{"formula": "amorphous ternary oxide containing indium and zinc in a mole ratio of 1 to 1", "case": "O atom (bonded to 3 In and 1 Zn; 2.93 Å from the defect) at an O vacancy holding two H (charge +2; as one H on metal and a hydroxyl; the missing O was bonded to 2 In and 2 Zn; nearest metals Zn at 1.9 Å, In at 2.1 Å, Zn at 2.6 Å, In at 3.0 Å and In at 3.6 Å)", "xc": "LAK on r2SCAN geometries", "remark": "such values missed their lab check; a learned potential made the glass", "quadrupole coupling C_Q of ¹⁷O [MHz]": -2.14}
{"formula": "zinc-blende SiGe", "sg": "F-43m", "case": "interstitial vanadium (V, which isn't a vacancy), an ordered alloy, charge 0, spin 1/2, about C3v symmetry, nucleus: Ge with 4 Si at 2.38 to 2.40 Å, 4.91 Å from the atom with the most spin", "xc": "DD-PBE0 on HSE06 geometries", "remark": "the ground state is unsure; the isotropic part lacks core polarization", "isotropic ⁷³Ge hyperfine coupling a [MHz]": -23.6, "axial ⁷³Ge hyperfine coupling b (A∥ = a + 2b) [MHz]": -1.76}
{"formula": "gaseous ZrCl2(OtBu)", "case": "name: (tert-butoxo)dichlorozirconium", "xc": "G0W0@ωB97X-D3(BJ)//ωB97X-D3(BJ)", "remark": "not checked against measurements", "binding energy of occupied level 7 (counted from the highest, with levels of like energy grouped) [eV]": 12.9, "binding energy of occupied level 8 (counted from the highest, with levels of like energy grouped) [eV]": 13.2, "binding energy of occupied level 9 (counted from the highest, with levels of like energy grouped) [eV]": 13.6, "binding energy of occupied level 10 (counted from the highest, with levels of like energy grouped) [eV]": 13.9, "binding energy of occupied level 11 (counted from the highest, with levels of like energy grouped) [eV]": 14.5, "binding energy of occupied level 12 (counted from the highest, with levels of like energy grouped) [eV]": 15.9}
{"formula": "HfSiO4", "sg": "I41/amd", "case": "P on Si's site next to Y on Hf's site, charge 0, atom: P with 4 O at 1.53 to 1.55 Å, part of the defect", "xc": "PBEsol ΔSCF on r2SCAN geometries", "remark": "such values missed their lab check, which had only other elements", "core-level P 2p binding-energy shift (relative to P on Si's site at charge +1) [eV]": -0.43}
{"formula": "monoclinic (P21/c) Hf0.25Zr0.75O2 with Mg on 6.25% of the cation sites and compensating vacancies on 3.12% of the O sites", "case": "stress-free, one quasi-random Zr23Hf7Mg2O62 cell", "xc": "r2SCAN+rVV10", "mean Bader charge of Mg [e]": 1.77, "mean Bader charge of Zr [e]": 2.68, "mean Bader charge of Hf [e]": 2.72, "mean Bader charge of O [e]": -1.36}
{"formula": "H-terminated Si(111) (one H per surface Si atom)", "case": "etch step (*Si)GeHCl2 + H(g) → *Si• + GeH2Cl2(g) (H• breaking the last Ge-Si back bond, from the Ge side), 1.15 nm² slab model", "xc": "RPBE//r2SCAN+rVV10", "remark": "not checked against measurements", "adsorption energy before reaction (negative if bound) [eV]": 0.05, "reaction energy (from the separated reactants to the separated products) [eV]": -1.25}
{"formula": "gas-phase oxidative addition Ru(Me-amd)2(CO) + HI → RuH(Me-amd)2I(CO)", "case": "Me-amd: N,N'-dimethylacetamidinate", "xc": "transition-state theory with Eckart tunneling on ωB97M-V//ωB97X-D3(BJ)", "remark": "this method missed its lab check on rates; in ωB97M-V at 300 °C it's limited by collisions, so only an upper bound; overstated, as the saddle lies below the reactants; may be far slower at low pressure", "log10 of the reaction probability per collision (100 °C, high-pressure limit)": 0.0, "log10 of the reaction probability per collision (200 °C, high-pressure limit)": 0.0, "log10 of the reaction probability per collision (300 °C, high-pressure limit)": -0.2, "log10 of the reaction probability per collision (400 °C, high-pressure limit)": -0.5}
{"formula": "bare rutile TiO2(110)", "case": "ordered monolayer of the phosphonic acid C11H25O4P (R-PO(OH)2 → RPO3H* + H*, R = 11-hydroxyundecyl, H* on a surface anion), 3.49 molecules per nm², 2 per cell", "xc": "rev-vdW-DF2", "remark": "this kind of calculation missed its lab check; sensitive to the slab's thickness; such changes were mostly too negative; protons moved, so the layer isn't quite the equation's product", "change in work function on coating (the step in the vacuum level, with no band bending) [eV]": -1.62}
{"formula": "lone Co adatom on the Ni-alloyed Cu(111) surface, with Ni in 25% of top-layer sites", "xc": "RPBE", "remark": "the same calculation in r2SCAN+rVV10 missed its lab check on metal adatoms; the added element's arrangement is assumed", "adsorption energy from the free atom (negative if bound) [eV]": -2.625}
{"formula": "gas-phase proton-transfer reaction Ga(CH₃)₃ + HBr → Ga(CH₃)₂Br + CH₄", "xc": "ωB97M-V//ωB97X-D3(BJ)", "reaction enthalpy at 298 K [kJ/mol]": -160.0, "Gibbs energy of reaction at 100 °C and 1 bar [kJ/mol]": -157.3, "Gibbs energy of reaction at 200 °C and 1 bar [kJ/mol]": -156.6, "Gibbs energy of reaction at 300 °C and 1 bar [kJ/mol]": -155.8, "Gibbs energy of reaction at 400 °C and 1 bar [kJ/mol]": -154.8}
{"formula": "SiH₃SiH₂ on Ru/Si-terminated RuSi(110) (CsCl type) with 7.2 Cl/nm² precoverage", "case": "lateral cell area: 0.97 nm²", "xc": "rev-vdW-DF2", "remark": "the surface itself rearranges; an adsorbate has partly split", "shortest bond from adsorbate Si to surface Ru [Å]": 2.41, "shortest bond from adsorbate Si to surface Si [Å]": 2.62, "shortest bond from adsorbate H to surface Ru [Å]": 1.73, "longest Si-H bond length within the adsorbate [Å]": 1.65, "Si-Si bond length within the adsorbate [Å]": 2.81}
{"formula": "bare Al(111) surface", "case": "ordered monolayer of the alkyne C6H10 (R-C≡CH → RCC* + ½ H2, R = butyl), 3.63 molecules/nm², 1 per cell", "xc": "rev-vdW-DF2", "remark": "this kind of calculation missed its lab check; such changes were mostly too negative; a thicker slab binds a little more weakly", "change in work function on coating [eV]": -1.12}
{"formula": "Ni3Al", "sg": "Pm-3m", "case": "randomly placed Ni vacancies, 12.0 per 100 lattice sites, or 16% of the Ni sites, begun with parallel moments", "xc": "DFT (PBEsol)", "remark": "a cell changed shape, which a film might not allow", "typical distance from Al to the nearest Al [Å]": 3.24, "typical distance from Al to the nearest Ni [Å]": 2.40, "typical distance from Ni to the nearest Ni [Å]": 2.41}
{"formula": "a free-standing (111) film of 5 cation layers cut from rhombohedral (R3) HfO2", "case": "indexed on a 5.1 × 5.1 × 5.1 Å cell, with 2 × (O replaced by 2 F) on each face per 44 Å² cell, faces named by its polarization as cut", "xc": "PBEsol on r2SCAN+rVV10 geometries", "remark": "not checked against measurements", "energy of the crystal that it was cut from relative to the bulk monoclinic (P21/c) phase [meV per cation]": 192.5}
{"formula": "clean β-Si₃N₄(0001) surface", "case": "surface Si atom (bonded to 3 N, and to N of the adsorbate; 0.2 Å below the adsorbate-free surface's top heavy atom; one of 2 alike) beside reacted HfCp(NMe2)3 (split into C11H22HfN3 (on N and Si) and H (on N)), adsorbed at an areal density of 0.67/nm²", "xc": "r2SCAN ΔSCF on r2SCAN+rVV10 geometries", "remark": "its lab check passed, but had no case like this; the surface is metastable, as it has a lower form; other products may be lower", "core-level Si 2p3/2 binding energy (from the vacuum level of the adsorbate-free surface, calibrated to one measured line) [eV]": 106.37, "core-level Si 2p3/2 binding-energy shift (relative to the substrate's own line) [eV]": -0.44, "initial-state part of the Si 2p3/2 shift (relative to the substrate's own line) [eV]": -0.36, "final-state (screening) part of the Si 2p3/2 shift (relative to the substrate's own line) [eV]": -0.08}
{"formula": "W(CO)₆ on GaN(0001), top Ga atoms three-quarters OH-terminated and one-quarter H₂O-terminated", "case": "0.95 intact molecules per nm²", "xc": "r2SCAN+rVV10", "remark": "the slab has an unscreened polarization field; the surface is metastable, as it has a lower form", "deformation energy of the surface [eV]": 0.01, "deformation energy of the adsorbate [eV]": 0.01, "interaction energy of the deformed adsorbate and surface [eV]": -0.45, "nonlocal dispersion term of the adsorption energy [eV]": -0.33}